Simulation summary

1. SrSnS2 (space group P21/m), (100) surface, 8.4 Å film: HISS calculated minimum direct band gap 2.189 eV
2. BaCaZnBi2 (space group Cmc21), (100) surface, 9.5 Å film: HSE06 hybrid DFT calculated minimum direct band gap 0.778 eV
3. Br1 I2 La1 (space group Cmcm, #63), nanosheet, 2 layers thick: HSE06+D3 calculated minimum direct band gap 3.459 eV
4. Al4 As1 Sb3(11-20) surface (space group P3m1, #156), 8.5 Å thin film: EV93 calculated minimum direct band gap 1.544 eV